| compound | symmetry | method | volume [Å3/atom] |
|---|---|---|---|
| CrNbO4 (chromium orthoniobate) | #65 | DFT (PBEsol) | 10.6 |